| Crystal | Case | Method | Remark | Switching barrier [meV per formula unit] | Energy of the reversed state relative to the start, with the dopants left in place [meV per formula unit] | Spontaneous polarization (half the charge switched along c) [μC/cm²] |
|---|---|---|---|---|---|---|
| polar Pca2₁ Hf0.5Zr0.5O2 containing Y on 6.25% of cation sites together with compensating O-site vacancies on 1.56% of O sites | ε = -2% (biaxial), (001) film, Hf15Zr15Y2O63 SQS supercell, uniform P reversal, oxygen moving across the cation planes via a Pbcm structure | r2SCAN+rVV10 | not checked against measurements | 141.6 | 2.7 | 65.8 |